First-principles data

Within r2SCAN, one F atom replacing one O atom in a-InGaZnO₄ (O site with bonds of 1.97 Å to Zn, 2.01 Å to Ga, and 2.11 and 2.54 Å to In before substitution) (remark: a learned potential made the glass; not checked against measurements; one site in one model) is found to have a reaction energy of filling the O vacancy (negative if favourable) (from ½F2, charge 0 when empty and +1 when filled, Fermi level at the conduction band minimum) of -4.93 eV and a reaction energy of filling the O vacancy (negative if favourable) (from ½F2, charge +2 when empty and +1 when filled, Fermi level at the conduction band minimum) of -4.92 eV.
Within PBEsol ΔSCF on r²SCAN+rVV10 geometries, a Hf atom (in Cl3Hf; bonded to 3 Cl, and to 3 O of the surface) of the adsorbed product of the step O-H* + HfCl4 → O-HfCl3* + HCl on α-quartz SiO2(10-10) with 7.6 vicinal silanols per nm² (coverage 0.76 per nm²) (remark: its lab check passed, but had no case like this; its calibration, in a metal, may not carry over; the product may have lower forms; less sure for a transition metal in a compound) is found to have a core-level Hf 4f7/2 binding energy (from the vacuum level of the adsorbate-free surface, calibrated to one measured line) of 22.77 eV.
Within LAK + Boltzmann transport with a constant relaxation time, CaCo2Si2 in I4/mmm (r2SCAN structure) (remark: the same calculation in r2SCAN missed its lab check on Hall coefficients for a constant mean free path) is found to have an ordinary weak-field Hall coefficient at 295 K (negative if electron-like) (field along a) of 2.87 ×10⁻¹⁰ m³/C, an ordinary weak-field Hall coefficient at 295 K (negative if electron-like) (field along c) of -0.698 ×10⁻¹⁰ m³/C and an ordinary weak-field Hall coefficient at 295 K (negative if electron-like) (averaged over directions) of 1.68 ×10⁻¹⁰ m³/C.
the third transition state in the aqueous cleavage of the Ge-Si bond of Ge(SiH3)(OH)2-SiH3 (a cluster model of SiGe) by F⁻ (2 further explicit waters, etchant at 1 mol/L, associative path; at this point: H transfer) was studied in ωB97M-V/SMD//B3LYP-D4, where its intrinsic atomic orbital charge on the central Ge equals 1.34 e and its intrinsic atomic orbital charge on the leaving Si equals -0.04 e.
In at the Cu(111)/Ta-terminated rock-salt TaN(111) coincidence interface (one impurity atom per 0.72 nm², near-coincidence match of 13:9 surface cells, in-plane rotation 13.9°, misfit accommodated by straining TaN -2.3% and -2.3%) was studied in RPBE (remark: the same calculation in r2SCAN missed its lab check; an idealized interface, with no sites tried inside the TaN; the partner has distorted; the conductor would break within itself first), where its Rice-Wang change in the work of separation per solute atom (negative if embrittling) (solute on the Cu fracture surface) equals -0.66 eV.
Within rev-vdW-DF2//r²SCAN+rVV10, SiMe4 adsorbed on fluorinated β-Ga2O3(010), with 2.9 terminal F and 8.7 bridging F per nm² (coverage 0.73 per nm², intact) (remark: not checked against measurements; the surface is metastable, as it has a lower form; a bond of the surface opens) is found to have an adsorption energy (negative if bound) of -0.60 eV.
Within r²SCAN with HSE06 band edges, Sn_Ta in orthorhombic tritantalum pentanitride (8f position, 6-fold N coordination at mean distance 2.09 Å, μ_i set to the elemental phases) (remark: not checked against measurements) is found to have a formation energy with Fermi level in mid gap of 5.25 eV and a most stable charge with Fermi level in mid gap of -1 e.
Within a mean-field microkinetic model on RPBE//rev-vdW-DF2 (worse than guessing on published processes), RhSi grown by thermal ALD on the Si-terminated (011) surface of MnP-type RhSi (lattice parameters b < a < c) with sequential pulses of Rh(acac)3 and then SiH₂I₂ (doses: 10 Pa for 2 s then 100 Pa for 10 s, with 5 s purges, acac: acetylacetonate) (remark: this model missed its lab check; growth from the precursor alone may be false; the model has no sink for the precursor's carbon, so any that stays limits growth; some by-products' volatility is assumed; no growth of RhSi; that may be false, as this functional puts deposition too far uphill) is found to have a net Rh growth per cycle (400 °C) of 0.00 atoms/nm² and a net Si growth per cycle (400 °C) of 0.00 atoms/nm².
Within r²SCAN+rVV10, polar orthorhombic (Pca21) HfO2 with uncompensated vacancies on 1.56% of the O sites ((001) film at 0% biaxial strain, Hf32O63 cell, single domain, axis 1 the long one and 3 along the polarization as counted from fluorite) (remark: not checked against measurements) is found to have an elastic constant C44 of 99 GPa, an elastic constant C55 of 100 GPa and an elastic constant C66 of 142 GPa.
Within ωB97M-V//ωB97X-D3(BJ), electron-impact cracking of ZrFCl₂ gas to ZrCl₂⁺ + F + 2e⁻ (remark: not checked against measurements) is found to have a thermochemical threshold energy at 0 K of 14.03 eV.
oxygen vacancy (V_O) in amorphous indium gallium zinc oxide with In:Ga:Zn = 2:1:3 (N = 162 atoms, sample 3) was studied in DD-PBE0 (remark: a learned potential made the glass; not checked against measurements; corrected for the glass's own relaxation), where its transition level below conduction band (+2/0, between each charge's most stable site) equals -0.31 eV.
Si(NH₂)(NHSiH₃)₃ + H₂O₂ → NH₃ + Si(OOH)(NHSiH₃)₃ (in water) (non-ionized species at 1 mol·L⁻¹ in pure water, solvent not modeled explicitly) was studied in r²SCAN-D4/SMD//B3LYP-D4 (remark: checked against only a few measurements), where its Gibbs energy of reaction at 25 °C equals -38.0 kJ/mol.
Nᵢ in monoclinic hafnium dioxide (most stable configuration of each charge state) was studied in r2SCAN (remark: the supercell may bias an open shell's anisotropy; not checked against measurements), where its lowest principal value of the elastic dipole (positive if it expands the crystal) (charge +2, Fermi level at the valence band top) equals 3.0 eV, its middle principal value of the elastic dipole (positive if it expands the crystal) (charge +2, Fermi level at the valence band top) equals 6.9 eV and its highest principal value of the elastic dipole (positive if it expands the crystal) (charge +2, Fermi level at the valence band top) equals 11.8 eV.
the reaction Ti(CH3CH(CH3)O)(NH2)* → Ti(CH3CH(CH3)O)(NH)* + H* on N/Ti-terminated TiN(100) was studied in harmonic transition-state theory on optB88-vdW//rev-vdW-DF2 (remark: the same calculation in rev-vdW-DF2 missed its lab check on barriers; the barrier may be too low, as DFT didn't follow the whole path), where its log10 of the forward rate constant in s⁻¹ (200 °C) equals 5.1, its log10 of the forward rate constant in s⁻¹ (300 °C) equals 6.5, its log10 of the forward rate constant in s⁻¹ (400 °C) equals 7.4 and its log10 of the backward rate constant in s⁻¹ (300 °C, per site at unit coverages) equals 10.5.
The reaction Ru(PhEt)(Et-chd) → Ru(PhEt)* + Et-chd (Ru(PhEt)(Et-chd) = (1-ethyl-1,4-cyclohexadiene)(ethylbenzene)ruthenium) at a full inhibitor layer of acetylacetone (enol) (bound by Hacac + NH2* → C5H7O2* + NH3; 3.4 per nm²), less one molecule per cell, on non-crystalline Si₃N₄ with 4.3 surface NH₂ and 4.3 surface NH per square nanometer (A = 1.16 nm² per cell) was studied in r²SCAN+rVV10 (remark: not checked against measurements; its edge-sharing tetrahedra may be unusually reactive; one patch of a glass that a learned potential made; the slab has a lower form), where its reaction energy (from the separated reactants to the separated products) equals 2.24 eV.
TaBr₂ on the Al-terminated (110) surface of Al₃Ta was studied in optB88-vdW//rev-vdW-DF2 (remark: the same calculation in rev-vdW-DF2 missed its lab check), where its formation energy (against Ta(s), HBr(g) and H2(g)) equals -2.59 eV.